Calculated properties

Q: What does ωB97M-V/SMD//B3LYP-D4 give for the aqueous cleavage of the Si-H bond of SiH(NH2)2-H (a cluster model of hydrogen-rich nitride or polysilazane) by water (3 further explicit waters, in pure water, associative path) (remark: this method missed its lab check)?
A: The electronic energy ΔE of the product complex referenced to the free reactants is -133.2 kJ/mol.